DFT results

trigonal Ca1 O6 Pd1 Te1 [P3̄1c], at 600 K | DFT (r2SCAN) | intragranular κ_lat along the a axis (grain size 100 nm): 6.3 W m-1 K-1 | κL ∥ b (within one 100 nm grain): 6.3 W m-1 K-1 | lattice thermal conductivity κL of an individual 100 nm crystallite along the c axis: 2.0 W m-1 K-1
scheelite-type RbIO₄, at 300 K | DFT (r2SCAN) | intragranular κ_lat along the a axis (grain size 100 nm): 0.85 W m-1 K-1 | κL ∥ b (within one 100 nm grain): 0.85 W m-1 K-1 | lattice thermal conductivity κL of an individual 100 nm crystallite along the c axis: 0.76 W m-1 K-1
monoclinic Cr2 Se4 V1 [C2/m], at 600 K | DFT (r2SCAN) | intragranular κ_lat along the a axis (grain size 100 nm): 2.6 W m-1 K-1 | κL ∥ b (within one 100 nm grain): 4.0 W m-1 K-1 | lattice thermal conductivity κL of an individual 100 nm crystallite along the c axis: 3.1 W m-1 K-1
trigonal Ba1 Bi1 O6 Ru1 [P312], at 300 K | DFT (r2SCAN) | intragranular κ_lat along the a axis (grain size 100 nm): 3.2 W m-1 K-1 | κL ∥ b (within one 100 nm grain): 3.2 W m-1 K-1 | lattice thermal conductivity κL of an individual 100 nm crystallite along the c axis: 2.0 W m-1 K-1
rhombohedral As1 Ca2 I1 [R3̄m], at 600 K | r²SCAN+rVV10 | intragranular κ_lat along the a axis (grain size 100 nm): 1.2 W m-1 K-1 | κL ∥ b (within one 100 nm grain): 1.2 W m-1 K-1 | lattice thermal conductivity κL of an individual 100 nm crystallite along the c axis: 0.65 W m-1 K-1
orthorhombic Ba1 Te4 Y2 [Pnma], at 600 K | r²SCAN+rVV10 | intragranular κ_lat along the a axis (grain size 100 nm): 0.57 W m-1 K-1 | κL ∥ b (within one 100 nm grain): 1.2 W m-1 K-1 | lattice thermal conductivity κL of an individual 100 nm crystallite along the c axis: 0.66 W m-1 K-1
Mg3MoN4 [Pmn21], at 600 K | DFT (r2SCAN) | intragranular κ_lat along the a axis (grain size 100 nm): 11 W m-1 K-1 | κL ∥ b (within one 100 nm grain): 8.2 W m-1 K-1 | lattice thermal conductivity κL of an individual 100 nm crystallite along the c axis: 13 W m-1 K-1
rhombohedral Mg1 Mn2 O6 Zn1 [R3], at 600 K | r²SCAN+U | intragranular κ_lat along the a axis (grain size 100 nm): 4.2 W m-1 K-1 | κL ∥ b (within one 100 nm grain): 4.2 W m-1 K-1 | lattice thermal conductivity κL of an individual 100 nm crystallite along the c axis: 2.7 W m-1 K-1
orthorhombic Ge1 O1 [Pmn2₁], at 600 K | r²SCAN+rVV10 | intragranular κ_lat along the a axis (grain size 100 nm): 8.1 W m-1 K-1 | κL ∥ b (within one 100 nm grain): 1.1 W m-1 K-1 | lattice thermal conductivity κL of an individual 100 nm crystallite along the c axis: 3.4 W m-1 K-1
Ca2GeS4 [Pnma], at 600 K | r²SCAN+rVV10 | intragranular κ_lat along the a axis (grain size 100 nm): 1.1 W m-1 K-1 | κL ∥ b (within one 100 nm grain): 1.6 W m-1 K-1 | lattice thermal conductivity κL of an individual 100 nm crystallite along the c axis: 2.0 W m-1 K-1
monoclinic Na5 O6 Pu1 [C2/m], at 300 K | DFT (r2SCAN) | intragranular κ_lat along the a axis (grain size 100 nm): 2.0 W m-1 K-1 | κL ∥ b (within one 100 nm grain): 1.8 W m-1 K-1 | lattice thermal conductivity κL of an individual 100 nm crystallite along the c axis: 2.0 W m-1 K-1
tetragonal Ba1 O7 Pr2 Sc2 [P4₂/mnm], at 600 K | DFT (r2SCAN) | intragranular κ_lat along the a axis (grain size 100 nm): 2.0 W m-1 K-1 | κL ∥ b (within one 100 nm grain): 2.0 W m-1 K-1 | lattice thermal conductivity κL of an individual 100 nm crystallite along the c axis: 1.8 W m-1 K-1
orthorhombic Ag1 Nb1 Rb2 S4 [Fddd], at 300 K | r²SCAN+rVV10 | intragranular κ_lat along the a axis (grain size 100 nm): 0.61 W m-1 K-1 | κL ∥ b (within one 100 nm grain): 0.31 W m-1 K-1 | lattice thermal conductivity κL of an individual 100 nm crystallite along the c axis: 0.31 W m-1 K-1
brownmillerite Sr₂Fe₂O₅ [Ima2], at 300 K | r²SCAN+U | intragranular κ_lat along the a axis (grain size 100 nm): 1.6 W m-1 K-1 | κL ∥ b (within one 100 nm grain): 1.7 W m-1 K-1 | lattice thermal conductivity κL of an individual 100 nm crystallite along the c axis: 1.9 W m-1 K-1
La2MgPdO6 [P21/c], at 300 K | DFT (r2SCAN) | intragranular κ_lat along the a axis (grain size 100 nm): 3.0 W m-1 K-1 | κL ∥ b (within one 100 nm grain): 2.9 W m-1 K-1 | lattice thermal conductivity κL of an individual 100 nm crystallite along the c axis: 3.0 W m-1 K-1
tetragonal Al5 Cu1 Se8 [P4̄2m], at 600 K | DFT (r2SCAN) | intragranular κ_lat along the a axis (grain size 100 nm): 2.2 W m-1 K-1 | κL ∥ b (within one 100 nm grain): 2.2 W m-1 K-1 | lattice thermal conductivity κL of an individual 100 nm crystallite along the c axis: 1.1 W m-1 K-1
monoclinic Si1 Te2 [P2₁/c], at 600 K | r²SCAN+rVV10 | intragranular κ_lat along the a axis (grain size 100 nm): 0.28 W m-1 K-1 | κL ∥ b (within one 100 nm grain): 0.72 W m-1 K-1 | lattice thermal conductivity κL of an individual 100 nm crystallite along the c axis: 0.86 W m-1 K-1
orthorhombic Se4 Si1 Sr2 [Ama2], at 300 K | r²SCAN+rVV10 | intragranular κ_lat along the a axis (grain size 100 nm): 0.56 W m-1 K-1 | κL ∥ b (within one 100 nm grain): 0.58 W m-1 K-1 | lattice thermal conductivity κL of an individual 100 nm crystallite along the c axis: 0.62 W m-1 K-1
rhombohedral C2 Mn1 O6 Zn1 [R3̄], at 600 K | r²SCAN+U | intragranular κ_lat along the a axis (grain size 100 nm): 2.7 W m-1 K-1 | κL ∥ b (within one 100 nm grain): 2.7 W m-1 K-1 | lattice thermal conductivity κL of an individual 100 nm crystallite along the c axis: 2.2 W m-1 K-1
monoclinic Ga2 O7 Si2 [P2₁/c], at 300 K | DFT (r2SCAN) | intragranular κ_lat along the a axis (grain size 100 nm): 5.7 W m-1 K-1 | κL ∥ b (within one 100 nm grain): 5.6 W m-1 K-1 | lattice thermal conductivity κL of an individual 100 nm crystallite along the c axis: 5.3 W m-1 K-1
tetragonal As4 Be1 Cd1 Si2 [I4̄], at 600 K | DFT (r2SCAN) | intragranular κ_lat along the a axis (grain size 100 nm): 4.0 W m-1 K-1 | κL ∥ b (within one 100 nm grain): 4.0 W m-1 K-1 | lattice thermal conductivity κL of an individual 100 nm crystallite along the c axis: 2.9 W m-1 K-1
orthorhombic Ge1 K1 N1 O1 [Pca2₁], at 300 K | DFT (r2SCAN) | intragranular κ_lat along the a axis (grain size 100 nm): 2.9 W m-1 K-1 | κL ∥ b (within one 100 nm grain): 1.3 W m-1 K-1 | lattice thermal conductivity κL of an individual 100 nm crystallite along the c axis: 4.2 W m-1 K-1
Au2Ga2Se3S [C2], at 600 K | DFT (r2SCAN) | intragranular κ_lat along the a axis (grain size 100 nm): 0.42 W m-1 K-1 | κL ∥ b (within one 100 nm grain): 0.42 W m-1 K-1 | lattice thermal conductivity κL of an individual 100 nm crystallite along the c axis: 0.29 W m-1 K-1
orthorhombic Hg1 P2 [Pna2₁], at 300 K | DFT (r2SCAN) | intragranular κ_lat along the a axis (grain size 100 nm): 0.90 W m-1 K-1 | κL ∥ b (within one 100 nm grain): 0.75 W m-1 K-1 | lattice thermal conductivity κL of an individual 100 nm crystallite along the c axis: 1.5 W m-1 K-1
orthorhombic B2 Cs2 Li1 Nd1 O6 [Pbcm], at 300 K | DFT (r2SCAN) | intragranular κ_lat along the a axis (grain size 100 nm): 0.75 W m-1 K-1 | κL ∥ b (within one 100 nm grain): 0.80 W m-1 K-1 | lattice thermal conductivity κL of an individual 100 nm crystallite along the c axis: 1.1 W m-1 K-1
Li2BaMg(PO4)2 [P-3], at 600 K | DFT (r2SCAN) | intragranular κ_lat along the a axis (grain size 100 nm): 1.8 W m-1 K-1 | κL ∥ b (within one 100 nm grain): 1.8 W m-1 K-1 | lattice thermal conductivity κL of an individual 100 nm crystallite along the c axis: 1.2 W m-1 K-1
monoclinic Cr1 Li2 O4 V1 [C2/m], at 300 K | r²SCAN+U | intragranular κ_lat along the a axis (grain size 100 nm): 4.2 W m-1 K-1 | κL ∥ b (within one 100 nm grain): 11 W m-1 K-1 | lattice thermal conductivity κL of an individual 100 nm crystallite along the c axis: 9.0 W m-1 K-1
trigonal Ge2 Te3 [P3̄1m], at 300 K | r²SCAN+rVV10 | intragranular κ_lat along the a axis (grain size 100 nm): 1.7 W m-1 K-1 | κL ∥ b (within one 100 nm grain): 1.7 W m-1 K-1 | lattice thermal conductivity κL of an individual 100 nm crystallite along the c axis: 0.57 W m-1 K-1
rhombohedral Ba3 Ir1 La1 O6 [R3̄c], at 600 K | DFT (r2SCAN) | intragranular κ_lat along the a axis (grain size 100 nm): 1.6 W m-1 K-1 | κL ∥ b (within one 100 nm grain): 1.6 W m-1 K-1 | lattice thermal conductivity κL of an individual 100 nm crystallite along the c axis: 2.4 W m-1 K-1
löllingite (FeAs₂), at 600 K | DFT (r2SCAN) | intragranular κ_lat along the a axis (grain size 100 nm): 12 W m-1 K-1 | κL ∥ b (within one 100 nm grain): 12 W m-1 K-1 | lattice thermal conductivity κL of an individual 100 nm crystallite along the c axis: 14 W m-1 K-1
orthorhombic Al1 Ga1 In1 Sb3 [Imm2], at 600 K | r²SCAN+rVV10 | intragranular κ_lat along the a axis (grain size 100 nm): 3.7 W m-1 K-1 | κL ∥ b (within one 100 nm grain): 3.8 W m-1 K-1 | lattice thermal conductivity κL of an individual 100 nm crystallite along the c axis: 1.9 W m-1 K-1
monoclinic Ba2 N3 Ta1 [C2/c], at 600 K | DFT (r2SCAN) | intragranular κ_lat along the a axis (grain size 100 nm): 1.3 W m-1 K-1 | κL ∥ b (within one 100 nm grain): 0.85 W m-1 K-1 | lattice thermal conductivity κL of an individual 100 nm crystallite along the c axis: 0.93 W m-1 K-1